| Compound | System | Theory | Bader charge of the Co atom [e] | Total Bader charge of the ligands [e] | Outward displacement of the Co atom [Å] | Minimum Co-surface bond length [Å] | Number of bonds anchoring the cobalt atom to the surface that remain |
|---|---|---|---|---|---|---|---|
| CoCl$_2$(10$\bar{1}$4) with one added CoCl$_2$ unit | added Co atom (originally bonded to 4 Cl) carrying 2 hfac (the surface has 2 Cl fewer), 1.49 nm² cell | r²SCAN+rVV10 | 1.39 | -1.51 | 0.50 | 2.32 | 1 |